1. S (P3221), +3% biaxial strain parallel to (11-20): HSE06+D3 (11-20) out-of-plane strain -1.478 %
2. Mg2Sn5S5Se2 (R3m): DFT-HSE06 density of states within about 0.4 eV of the Fermi energy 0.039 states/eV per atom